We ran r²SCAN on Cu2Zn6Al (C2/m) and found that its real part ε1 of the complex permittivity for 633 nm light is -30 and its Im(ε) at 633 nm is 20.
We ran r2SCAN+SOC on MgVNi14 (P4/mmm) and found that its orbital magnetic moment of vanadium with spins along c is -0.014 μB and its V orbital moment for magnetization along the a axis is -0.008 μB.
When Sr2AgWO6 (C2/m) is calculated with r2SCAN shifted to the HSE06 gap, the theoretical E_onset − Eg is 0.12 eV, the direct absorption onset at α = 10 μm⁻¹ is 2.01 eV and the maximum theoretical PV efficiency for a 0.5-micrometer-thick absorber (direct absorption only) is 20.9 %.
We ran r²SCAN on Li2YAtO6 (R-3) and found that its mean Bader atomic volume of lithium is 3.1 Å³, its mean Bader atomic volume of yttrium is 12.8 Å³, its mean Bader atomic volume of astatine is 11.0 Å³ and its mean Bader atomic volume of oxygen is 15.5 Å³.
We ran r2SCAN shifted to the HSE06 gap on TlYMo2O8 (P-3m1) and found that its static index of refraction (electronic only) is 1.88, its electronic contribution to the dielectric constant is 3.55, its n at 589 nm is 1.93, its long-wavelength birefringence is 0.042, its refractive-index anisotropy at 589 nm is 0.041 and its Abbe number is 27.
When Mg2MnPd4Sb (R-3m) is calculated with r²SCAN, the net spin moment is 0.00 μB per atom.
We ran r²SCAN on SrCa2Au3 (Cmmm) and found that its closest Ca–Au contact distance is 3.06 angstrom and its closest Sr–Au contact distance is 3.19 angstrom.
When K4Ce3ScS8 (R-3m) is calculated with r2SCAN+rVV10, the average electron effective mass is 0.86 m_e.
We ran r2SCAN+rVV10 on C15H15Br2Cu2N3O3 (P-1) and found that its dE_g/dP is -39.2 meV/GPa, its theoretical derivative of the band gap with respect to ln V is 0.58 eV, its theoretical volume deformation potential of the minimum direct band gap is 0.58 eV and its K is 14.8 GPa.
When BaPtAg (P-6m2) is calculated with r²SCAN, the wavelength of the reflectance dip is 560 nm and the R at the reflectance dip is 36 %.
We ran r²SCAN on CsRbGeO2S (C2/m) and found that its size of the Rb NMR quadrupolar coupling CQ is 23.1 MHz, its frequency of the uppermost Rb NQR line is 11.6 MHz, its principal component of the electric field gradient at the germanium site is 11.9 ×10²¹ V/m², its Ge quadrupolar asymmetry parameter ηQ is 0.84, its size of the Ge NMR quadrupolar coupling CQ is 56.3 MHz and its frequency of the uppermost Ge NQR line is 8.82 MHz.
When SrLuCuS3 (Cmcm) is calculated with r²SCAN, the single-crystal elastic constant C11 is 148 GPa, the single-crystal elastic constant C12 is 39.7 GPa, the single-crystal elastic constant C13 is 26.6 GPa, the single-crystal elastic constant C22 is 99.1 GPa, the single-crystal elastic constant C23 is 34.3 GPa and the single-crystal elastic constant C33 is 125 GPa.